First-principles data

PaCl5 (protactinium pentachloride) (C2/c), (1 0 0) slab; r2SCAN+rVV10; surface energy: 0.10 J/m²